Sc2AlB6 in P6/mmm
functional: DFT (r2SCAN)
interband ε2 (3 eV): 11
interband ε2 (5 eV): 9.7

Bi2MgY in P4/nmm
functional: r2SCAN+rVV10
colour CIELAB (L*): 76
colour CIELAB (a*): 1
colour CIELAB (b*): -1
colour CIELAB (C*): 1

Y(HSO4)3·H2O in P-1
functional: hybrid DFT (HSE06)
theoretical band gap: 7.75 eV

CaKGeCl5 in C2/c
functional: r2SCAN+rVV10
volume: 29.3 Å³/atom

Sc2IrZn16 in R3m
functional: DFT (r2SCAN)
resistivity times mean free path along worst axis: 22.5 ×10⁻¹⁶ Ω m²

PtLiNaF6 in P-31c
functional: r2SCAN shifted to the HSE06 gap
onset of direct absorption at 1 per μm: 4.97 eV
theoretical onset above band gap: 0.08 eV
onset of direct absorption at 10 per μm: 5.12 eV
direct absorption at 589 nm: 0.00 per μm
efficiency of an ideal solar cell 0.5 μm thick by direct absorption: 0.0 %

Bi2Ba2KO7 in I4mm
functional: DFT (r2SCAN)
plasma frequency: 2.58 eV
rms Fermi velocity: 6.17 ×10⁵ m/s
resistivity times mean free path: 58.3 ×10⁻¹⁶ Ω m²
lowest plasma frequency: 0.24 eV
highest plasma frequency: 3.15 eV
resistivity times mean free path along best axis: 39.4 ×10⁻¹⁶ Ω m²

LiAuO2 in I4122
functional: DFT (r2SCAN)
field gradient Vzz (Li): 0.38 ×10²¹ V/m²
field gradient's asymmetry (Li): 0.05
quadrupole coupling size (Li): 0.366 MHz
highest NQR line (Li): 0.183 MHz
field gradient Vzz (O): -14.5 ×10²¹ V/m²
field gradient's asymmetry (O): 0.75

USc3Rb4Se8 in R-3m
functional: hybrid DFT (HSE06)
theoretical band gap: 0.68 eV

Cu3PdHf2 in P4mm
functional: DFT (r2SCAN)
theoretical band gap with spin-orbit coupling: 0.00 eV

LaAgK2Br6 in P21/c
functional: r2SCAN+rVV10 shifted to the HSE06 gap
refractive index at long wavelengths: 1.83
electronic permittivity: 3.33
refractive index at 589 nm: 1.87
birefringence at long wavelengths: 0.013
birefringence at 589 nm: 0.015
Abbe number: 28

LaZn12 in I4/mmm
functional: DFT (r2SCAN)
states at the Fermi level per eV per atom of its element (La 5d): 0.57
states at the Fermi level per eV per atom of its element (La 4f): 0.083
states at the Fermi level per eV per atom of its element (Zn 3d): 0.005